## Lu3O3ICl2 (space group C2/m)
r2SCAN+rVV10 results
net spin moment: 0.00 μB/atom

## V4S3Cl2 (space group R3m)
r2SCAN meta-GGA results
net spin moment: 0.00 μB/atom

## Ti2NbAl (space group I4/mmm)
r2SCAN meta-GGA results
net spin moment: 0.00 μB/atom

## NaLiSb4 (space group C2/m)
HSE06 hybrid DFT results
net spin moment: 0.00 μB/atom

## (AsBr2Cl2)(BrCl2) (space group Cmm2)
r2SCAN+D4 results
net spin moment: 0.00 μB/atom

## ZrOS (space group P3m1)
r2SCAN+rVV10 results
net spin moment: 0.00 μB/atom

## CuNiCl3 (space group Cmcm)
DFT (PBE) results
net spin moment: 0.00 μB/atom

## PrMg2PdGe (space group I4/mmm)
r2SCAN meta-GGA results
remark: 4f moments left out
net spin moment: 0.04 μB/atom

## Fe2SiO4 spinel
DFT (PBE) results
net spin moment: 1.14 μB/atom

## Mg3AlBN4 (space group P2/m)
DFT (PBE) results
net spin moment: 0.00 μB/atom

## brannerite-type MgV2O6 (space group C2/m)
r2SCAN+U results
net spin moment: 0.00 μB/atom

## Hg3Te2Cl2 (space group I213)
r2SCAN+D3 results
net spin moment: 0.00 μB/atom

## Rb2As3 (space group Fmmm)
r2SCAN+rVV10 results
net spin moment: 0.00 μB/atom

## Hf2Ti2C3S (space group P63/mmc)
r2SCAN meta-GGA results
net spin moment: 0.00 μB/atom

## Be3Cl2F4 (space group C2/c)
r2SCAN meta-GGA results
net spin moment: 0.00 μB/atom

## FeV2O4 (space group I41/amd)
r2SCAN meta-GGA results
net spin moment: 0.00 μB/atom
measured: FeV2O4 (spinel, Fd-3m): saturation moment per atom = 0.279 μB

## BaCd(SeO4)2 (space group P321)
r2SCAN meta-GGA results
net spin moment: 0.00 μB/atom

## Gd2Zr2O7 (space group Fd-3m)
r2SCAN meta-GGA results
net spin moment: 0.00 μB/atom

## K5NiGe2O8 (space group Cc)
r2SCAN+U results
remark: the magnetic order is undecided
net spin moment: 0.06 μB/atom

## Mg2AlB2 (space group P-6m2)
r2SCAN meta-GGA results
net spin moment: 0.00 μB/atom

## hexagonal YSF
HSE06 hybrid DFT results
net spin moment: 0.00 μB/atom

## Y2VO5 (space group C2/c)
r2SCAN+U results
remark: the magnetic order is undecided
net spin moment: 0.00 μB/atom

## Fe2CoIr (space group P4/mmm)
r2SCAN meta-GGA results
net spin moment: 2.29 μB/atom

## Y2TeI4 (space group P21/m)
r2SCAN+D4 results
net spin moment: 0.00 μB/atom

## RbVO2 (space group I-42d)
r2SCAN+U results
net spin moment: 0.50 μB/atom

## Li2O (space group Cmcm)
r2SCAN meta-GGA results
net spin moment: 0.00 μB/atom

## Ba3Al2C12 (space group P-6m2)
r2SCAN+rVV10 results
net spin moment: 0.00 μB/atom

## hexagonal TaSi2
DFT (PBE) results
net spin moment: 0.00 μB/atom

## TaRe2Si (space group Fm-3m)
r2SCAN meta-GGA results
net spin moment: 0.00 μB/atom

## scheelite EuAsO4
r2SCAN+rVV10 results
remark: the magnetic order is undecided
net spin moment: 0.00 μB/atom

## ReCo2 (space group Fd-3m)
r2SCAN meta-GGA results
net spin moment: 1.28 μB/atom

## Cs4Mg2MoP4 (space group P-42m)
r2SCAN meta-GGA results
net spin moment: 0.00 μB/atom